| crystal | symmetry | case | method | remark | M_tot per cell [Bohr magnetons] | max. atomic spin moment ms [Bohr magnetons] |
|---|---|---|---|---|---|---|
| Cs2Li2ThSe4 | C2/m | neutral Li on the Se site (3-fold site), simulation box of 27 atoms | MS1 | - | 1.003 | 0.245 |
| UO3 | P212121 | Nb substituting for U, 1 in 8 | PBEsol | - | 1 | 0.544 |
| Ca5MgS6 | C2/m | In-on-Ca substitution (site 1 of 3), 5% In-doped | r²SCAN | - | 1 | 0.348 |
| Fr2ScTlBr6 | Fm-3m | neutral Sc on the Br site, simulation box of 30 atoms | r2SCAN+D3(BJ)-ATM | - | 4 | 1.089 |
| open-framework Si (Si24) | - | substitutional Zn impurity (site 1 of 3), substituted fraction x = 1/60 | optB86b-vdW | doubtful: the moment doesn't fit the electron count, so bands are partly filled on this k-mesh | 0.997 | 0.151 |
| MnCu2TeO6 | R3 | neutral Mn on the Te site, simulation box of 40 atoms | LDA | doubtful | 7.005 | 2.519 |
| TiSi3C4 | P3m1 | Ta-on-Ti substitution (site 2 of 2), 25% Ta-doped | LDA | doubtful | 0.071 | 0.024 |
| CsAlTe3 | P21/c | Ba-on-Cs substitution, substituted fraction x = 1/8 | EV93 | - | 1.007 | 0.270 |